Simulation summary

According to rev-vdW-DF2, the transition state for diffusion of H into the ferromagnetic Ni(111) surface (the most weakly bound atom of an adsorbed layer of 10.5 H atoms/nm² (5 per cell), with the others left on the surface, between its most stable site on the surface and that up to 2.15 Å deep) has a lower frequency of the two H modes orthogonal to the reaction coordinate in a rigid host of 1510 cm^-1 and a vibrational wavenumber of H in the frozen host (upper of two modes normal to the path) of 1876 cm^-1.